Computed values

Task: estimate the PET-MAD-S 1.6 (machine-learned potential) result for InAlSb2 (#115) ([100] axis strained by +1%, remaining dimensions unchanged).
Answer: lowest ω_opt(Γ) (< 0 if imaginary) 50.23 cm⁻¹

Q: What does PBE+D3(BJ) give for W2TiReS8 (#156) ([11-20] axis strained by +2%, remaining dimensions unchanged)?
A: The E_strained − E_unstrained is 3.205 meV atom⁻¹ and the uniaxial stress σ (positive in tension) is 3.307 GPa.

Task: estimate the MACE-MPA-0 (machine-learned potential) result for Sn3GeO8 (C2/m) (-1.5% uniaxial strain along [100]).
Answer: average volume per atom 11.7 Å³/atom

Task: estimate the HSE result for Ca2ZrTiO6 (#87).
Answer: computed energy gap 4.43 eV

Task: estimate the GGA-PBEsol result for RbYSn2O6 (I-42m).
Answer: electron effective mass m* 0.31 m₀

Q: What does HSE give for Bi4SSeTe4 (#12) (at p = 8 GPa) (remark: doubtful: the gap is so narrow that the bands may be crossed or inverted)?
A: The computed lowest direct bandgap is 0.129 eV.

Task: estimate the GGA-PBE result for AsTe (#225) ((111) biaxial strain, ε = +0.5%).
Answer: average volume per atom 26.2 Å³/atom

Task: estimate the AM05 result for Fe4MnNi2 (#166) (remark: doubtful: it includes the strain energy of another functional's geometry).
Answer: heat of formation 0.16 eV atom⁻¹